First-principles data

[DFT (r2SCAN)] cubic Li₂NiGa [F4̄3m]: calculated density = 4.77 g/cm³, cohesive energy per atom = 2.92 eV per atom, DOS at the Fermi level = 0.43 per eV per atom
[DFT (r2SCAN)] rhombohedral In₂Se₂S [R3m]: ε_∞ (r2SCAN) = 7.27